Calculated properties

Ho6Ir5 (space group Immm) was studied in DFT-r2SCAN, where its shear modulus equals 51 GPa and its Young's modulus equals 134 GPa.
Within DFT-r2SCAN, Ti2O (space group Fd-3m) is found to have a shear modulus of 32 GPa and a Young's modulus of 90 GPa.
Within DFT-r2SCAN, Th₃Sb₂Te (space group No. 71) is found to have a shear modulus of 28 GPa and a Young's modulus of 75 GPa.
Within r²SCAN+U, VMg₆O₈ (space group No. 139) is found to have a shear modulus of 107 GPa and a Young's modulus of 259 GPa.
Al₈ThSr₃ (space group No. 51) was studied in DFT-r2SCAN, where its shear modulus equals 39 GPa and its Young's modulus equals 94 GPa.
Within DFT-r2SCAN, Mn3In2Te3O18 (space group R32) is found to have a shear modulus of 67 GPa and a Young's modulus of 173 GPa.
Within DFT-r2SCAN, ZrBaNaSbO₆ (space group No. 146) is found to have a shear modulus of 97 GPa and a Young's modulus of 239 GPa.
Zr₂NaS₃ (space group No. 164) was studied in DFT-r2SCAN, where its shear modulus equals 45 GPa and its Young's modulus equals 112 GPa.